Computed values

InGaZnO4 [P2/m], Si on Ga's site next to a vacancy of Zn, Ga and Zn ordered in rows, charge 0, spin 1/2, about C1 symmetry, nucleus: Zn with 4 O at 1.97 to 1.99 Å, 1.99 Å from the atom with the most spin / DD-PBE0 on HSE06 geometries (remark: this charge is never the stable one; the isotropic part lacks core polarization) / isotropic part of the zinc-67 hyperfine coupling -15.6 MHz / axial hyperfine parameter b(⁶⁷Zn) (where A∥ = a + 2b) -1.10 MHz
amorphous In-Ga-Zn oxide (In:Ga:Zn = 1:2:1), O atom (bonded to 1 In and 2 Ga; 3.92 Å from the defect) at interstitial H (charge +1; as a hydroxyl; nearest metals Ga at 2.5 Å, In at 2.7 Å, Zn at 2.7 Å, In at 2.9 Å and Ga at 2.9 Å) / r²SCAN (remark: such values missed their lab check; a learned potential made the glass) / ¹⁷O C_Q 5.93 MHz / EFG tensor asymmetry 0.17
amorphous TiO2 with 4.1 OH per nm², reaction [C6H6N]* + Ru(tmm)(CO)3 → [C6H6N]Ru(tmm)(CO)2* + CO (Ru(tmm)(CO)3 = tricarbonyl(trimethylenemethane)ruthenium) at a full inhibitor layer of aniline (bound by aniline + OH* → C6H6N* + H2O; 2.7 per nm²), 1.46 nm² cell / r2SCAN+rVV10 (remark: not checked against measurements; one patch of a glass that a learned potential made) / final-state energy with products adsorbed, relative to reactants at infinite separation -0.08 eV
HfOF$_{2}$ in the amorphous phase, ligand transfer F* + AlCl(CH3)2 → CH3* + AlFCl(CH3), which hands CH3 to a top Hf atom (originally bonded to 6 F), surface area of 1.39 nm² per cell / transition-state theory on HSE06-D3(BJ)//r2SCAN+rVV10 (remark: r2SCAN+rVV10 missed its lab check on barriers; a higher saddle may lie on the way; a lower path may exist; one site of one small amorphous model; the barrier may be largely the molecule's release from another site; the products lie above the transition state) / lg(k/s⁻¹) at 150 °C, reactant already adsorbed -4.1 / lg(k/s⁻¹) at 250 °C, reactant already adsorbed -1.0 / lg(k/s⁻¹) at 350 °C, reactant already adsorbed 1.0
SiMe3(NHSiMe3) adsorbed on a free sheet of graphene, molecular adsorption, coverage 0.77 nm⁻² / r2SCAN+rVV10 / q$_{ads}$ (Bader, net) 0.00 e / work function change upon adsorption -0.11 eV
gas-phase reaction Al(CH3CH(CH2)CH3)Br2 → AlBr2 + CH3CH(CH2)CH3 / PBE0-D3(BJ) (remark: not checked against measurements) / enthalpy of reaction at 298 K 312.3 kJ/mol / entropy of reaction at 298 K and 1 bar 184 J/(mol K)
SiH$_{2}$(GeH$_{3}$)-GeH$_{3}$ + OH⁻ + N(CH$_{3}$)$_{4}$⁺ reaction (aqueous, Si-Ge cleavage, SiGe cluster model), explicit solvation by 3 extra waters, 1 molar etchant in preassociated form, associative channel / LC-ωPBE-D3(BJ)/SMD//B3LYP-D4 (remark: this method missed its lab check; a structure keeps a stray imaginary mode; the vibrations don't confirm a saddle) / ΔG$_{TS1}$ relative to the sum of the isolated reactants (Si–O bond making, T = 25 °C) 51.8 kJ/mol
gaseous PdH2, name: palladium dihydride / CCSD(T)//ωB97X-D3(BJ) (remark: not checked against measurements; a species has a lower, rearranged form) / adiabatic ionization energy (rearranged cation) 6.61 eV / electron affinity at the fixed neutral geometry 2.26 eV / electron affinity E(optimized neutral) − E(optimized anion) 2.29 eV
amorphous In-Ga oxide (In:Ga = 1:2), Ga atom (bonded to 4 O; 3.15 Å from the defect) at interstitial H (charge -1; as a hydroxyl; nearest metals In at 2.4 Å, In at 2.7 Å, In at 2.7 Å, In at 2.8 Å and In at 3.0 Å) / r²SCAN (remark: not checked against measurements; a learned potential made the glass; it may ionize in a larger cell; metals trap two of the electrons, and in HSE06 such forms are almost never as stable as charge +1; includes a lasting rearrangement of the glass; without the cell's charged background, about 0.2 eV higher per unit of positive charge; with the core hole its sign may differ) / initial-state Ga 1s core-level binding energy shift relative to the Ga average in the defect-free film 0.11 eV / initial-state chemical shift of the Ga 1s XPS binding energy from the same atom's defect-free value -0.05 eV
In-Ga-Zn oxide (amorphous, 1:3:2 metal atomic ratio), O atom (bonded to 3 Ga and 1 Zn at 1.88 to 2.21 Å), pristine structure from quench run 7 / r²SCAN (remark: such values missed their lab check; a learned potential made the glass) / ¹⁷O C_Q -2.42 MHz / EFG tensor asymmetry 0.68
rocksalt-structured Al$_{0.83}$Sc$_{0.17}$N with substitutional In at a cation fraction of 2.08%, fully relaxed, single Al$_{39}$Sc$_{8}$InN$_{48}$ SQS / r2SCAN+rVV10 / average Bader charge of Al 2.53 e / average Bader charge of Sc 1.90 e / average Bader charge of In 1.72 e / average Bader charge of N -2.41 e
H$_{2}$O* + I* → HI* + OH* on Si-terminated tetragonal MoSi$_{2}$(112) / r2SCAN+rVV10//rev-vdW-DF2 (remark: the same calculation in rev-vdW-DF2 missed its lab check; the top lies below the separated reactants or products) / activation energy relative to the separately adsorbed reactants 0.43 eV
chlorine-terminated Si(001) 2×1 surface, band of the Si-Cl stretch of Cl bonded to Si (mixed with the Si-Si stretch of Si bonded to three Cl and Si; one mode per cell) at the reacting site after the step SiCl2(g) + Cl* → SiCl3* (at a surface Si atom), in-plane cell area of 2.4 nm² / PBEsol (remark: not checked against measurements; the product may have lower forms) / IR intensity per cell with the field normal to the surface 5.2 km/mol
amorphous SiO$_{2}$ with 4.1 OH/nm², reaction O-H* + O-Hf(OH)3* → (O)2Hf(OH)2* + H2O (condensation; following O-H* + HfCl4 → O-HfCl3* + HCl and then O-HfCl3* + H2O → O-HfCl2(OH)* + HCl and then O-HfCl2(OH)* + H2O → O-HfCl(OH)2* + HCl and then O-HfCl(OH)2* + H2O → O-Hf(OH)3* + HCl; the grafted Hf is bonded to one O and one OH of the surface), A = 1.45 nm² per surface cell / rev-vdW-DF2//r2SCAN+rVV10 (remark: not checked against measurements; may be largely strain; one patch of a glass that a learned potential made) / forward activation energy 0.45 eV / activation energy of the reverse reaction starting from the adsorbed products 0.43 eV / overall reaction barrier, maximum energy rise from any state to a subsequent state, including product desorption 0.45 eV
gaseous Sn(OH)(acac), name: (acetylacetonato)(hydroxo)tin / ωB97M-V//ωB97X-D3(BJ) / weight of C-centered 2p orbitals in the relaxed anion's excess-electron orbital 64 % / weight of O-centered 2p orbitals in the relaxed anion's excess-electron orbital 20 % / weight of H-centered 1s orbitals in the relaxed anion's excess-electron orbital 9 % / excess-electron orbital weight outside the occupied free-atom shells (relaxed anion) 4 % / r.m.s. radius of the attached electron's orbital in the geometry-optimised anion 2.1 Å
unsupported 2-cation-layer Hf$_{0.5}$Zr$_{0.5}$O$_{2}$ (111) slab cleaved from the monoclinic P21/c phase, alternating planes of hafnium and zirconium, lateral lattice allowed to relax, areas as originally cut, pristine surfaces / LDA on r2SCAN+rVV10 geometries (remark: not checked against measurements; the film left that phase as it relaxed, and what it became depends on the search) / surface excess energy per unit area relative to the parent crystal, averaged over both sides 0.973 J/m2 / relative energy with the bulk monoclinic (P21/c) phase set to zero 743.6 meV per cation / magnitude of the vacuum potential step across the slab 0.00 eV